Simulation summary

## Fe₁₂BP₅ (P6̄2m, #189)
DFT-r2SCAN results
self-consistent anisotropy field in r2SCAN: 2.0 T
self-consistent magnetic hardness κ in r2SCAN: 0.87
self-consistent bound on the energy product in r2SCAN: 360 kJ/m³
magnetisation μ0M in r2SCAN: 1.35 T

## AlCo₅ (Cmmm, #65)
DFT-r2SCAN results
self-consistent anisotropy field in r2SCAN: 0.5 T
self-consistent magnetic hardness κ in r2SCAN: 0.41
self-consistent bound on the energy product in r2SCAN: 426 kJ/m³
magnetisation μ0M in r2SCAN: 1.55 T

## Fe₃Ta (I4̄2d, #122)
DFT-r2SCAN results
self-consistent anisotropy field in r2SCAN: 0.3 T
self-consistent magnetic hardness κ in r2SCAN: 0.33
self-consistent bound on the energy product in r2SCAN: 298 kJ/m³
magnetisation μ0M in r2SCAN: 1.47 T

## GaIrFe (C2/m, #12)
DFT-r2SCAN results
self-consistent anisotropy field in r2SCAN: 13.8 T
self-consistent magnetic hardness κ in r2SCAN: 2.77
self-consistent bound on the energy product in r2SCAN: 161 kJ/m³
magnetisation μ0M in r2SCAN: 0.90 T